tetragonal Bi2DyO4I [P4/mmm], (001) surface plane
functional: DFT-r2SCAN
surface energy: 0.3 J/m2

KAgTa2Si4O14 [Cmm2], (001) surface
functional: DFT-r2SCAN
remark: may be polar
surface energy: 0.7 J/m2

rhombohedral W2BaCs2O8 [R-3m], (0001) surface plane
functional: DFT-r2SCAN
surface energy: 0.2 J/m2

trigonal HfSeS [P3m1], (10-13) surface plane
functional: r2SCAN+D4
surface energy: 0.5 J/m2